When TiNiSi2 (No. 123) is calculated with PET-OMat-S (machine-learned potential), the lowest zone-centre optic mode frequency (negative when imaginary) is 84.29 cm^-1. We ran DFT-PBEsol on CuPt-type In0.5Ga0.5As ((0001) in-plane biaxial strain of +3.6%, no out-of-plane cell relaxation) and found that its lowest zone-centre optic mode frequency (negative when imaginary) is 50.48 cm^-1. When zinc-blende cadmium monoxide ((110) in-plane biaxial strain of +2%, no out-of-plane cell relaxation) is calculated with DFT (LDA), the lowest zone-centre optic mode frequency (negative when imaginary) is 322.1 cm^-1. We ran DFT-PBEsol on a 2D sheet of MoSTe and found that its lowest zone-centre optic mode frequency (negative when imaginary) is 162.0 cm^-1.